{"formula": "BrNaO3(001) slab", "sg": "P213, #198", "case": "d_slab = 13.3 Å", "xc": "DFT-LDA", "electron affinity [eV]": 2.65}
{"formula": "CdMgO3Zn", "sg": "P3m1, #156", "case": "neutral missing cadmium atom, 24-atom supercell, referenced to the pure elements", "xc": "r²SCAN+D4", "defect formation energy [eV]": 4.33}
{"formula": "GaInN8Sc4Y2", "sg": "Pm, #6", "xc": "DFT (PBE)", "remark": "doubtful", "mean electron mass [electron masses]": 0.35}
{"formula": "1T-cobalt ditelluride", "xc": "DFT (PBE)", "density of states within about 0.2 eV of the Fermi level [states/eV per atom]": 0.548, "mean Fermi velocity [10⁵ m/s]": 5.244}
{"formula": "InAlSTe2", "case": "I substituting for Te (6-fold site) in a sheet, 12.5% I", "xc": "DFT (PBE)", "height between the outermost atoms [Å]": 7.038, "mean distance from the doped site to its 6 nearest neighbours [Å]": 3.149, "change in area per atom [%]": 1.057}
{"formula": "GaIn3N4(010) slab", "sg": "Cm, #8", "case": "d_slab = 3.5 Å", "xc": "DFT (PBE)", "electron affinity [eV]": 4.19}
{"formula": "S2Se2SnZr", "sg": "P3m1, #156", "case": "neutral tin on the selenium site (next to 3 Sn), 24-atom supercell, referenced to the pure elements", "xc": "DFT-LDA", "remark": "doubtful: it includes the strain energy of another functional's geometry", "defect formation energy [eV]": 1.29}
{"formula": "WGeSi", "case": "(100) film, about 8 Å thick, with Pt for the outermost Ge", "xc": "DFT-LDA", "density of states within about 0.2 eV of the Fermi level [states/eV per atom]": 0.749}
{"formula": "Ge2Sb4SeTe7", "sg": "Cm, #8", "case": "2D slab, 1-layer-thick film", "xc": "rVV10", "calculated smallest direct gap [eV]": 0.484}
{"formula": "MoN2Ti(10-10) slab", "sg": "P-3m1, #164", "case": "d_slab = 7.4 Å", "xc": "DFT-LDA", "density of states within about 0.2 eV of the Fermi level [states/eV per atom]": 0.579}
{"formula": "HfMoN2", "sg": "P-6m2, #187", "case": "neutral oxygen interstitial, supercell of 36 atoms", "xc": "DFT (PBEsol)", "density of states within about 0.4 eV of the Fermi level [states/eV per atom]": 0.452}
{"formula": "delta-Al3Ni2", "sg": "P-3m1", "case": "neutral Al vacancy (6-fold site), 30-atom cell", "xc": "DFT (PBE)", "mean outward shift of the defect site's first shell of neighbours [Å]": -0.053, "largest shift of a host atom [Å]": 0.058}